At the r²SCAN level, the (012) surface plane of TcNi2 (space group Immm) (spin-paired calculation) shows a surface energy per unit area of 2.79 J/m^2.
At the r²SCAN level, the (100) surface plane of Mo3PdPtN (space group P213) shows a surface energy per unit area of 2.72 J/m^2.
At the r²SCAN level, the (112) surface plane of YCu6Al6 (space group Immm) shows a surface energy per unit area of 1.71 J/m^2.
According to r²SCAN, the (111) surface plane of Hf6Ni8Be15 (space group Fm-3m) (spin-paired calculation) has a surface energy per unit area of 2.44 J/m^2.